{"compound": "SiCl2CH2CHCH2 adsorbed on Si-terminated IrSi(011) (axes b < a < c)", "method": "rev-vdW-DF2", "remark": "some starts fell apart, so it may be short-lived", "shortest C–Si bond length between adsorbate and surface [angstrom]": 1.96, "shortest Si–Ir bond length between adsorbate and surface [angstrom]": 2.30, "shortest Cl–Si bond length between adsorbate and surface [angstrom]": 2.41, "maximum C-C bond length within the adsorbate [angstrom]": 1.58, "d_C–Si of the adsorbed species [angstrom]": 1.89, "longest silicon-chlorine bond length in the adsorbate [angstrom]": 2.28}
{"compound": "CHCHCHCHC on the Ni/Si-terminated NiSi(010) surface (b < a < c setting)", "method": "rev-vdW-DF2", "remark": "the surface itself rearranges", "shortest C–Si bond length between adsorbate and surface [angstrom]": 1.86, "shortest C–Ni bond length between adsorbate and surface [angstrom]": 2.05, "maximum C-C bond length within the adsorbate [angstrom]": 1.43, "longest carbon-hydrogen bond length in the adsorbate [angstrom]": 1.10}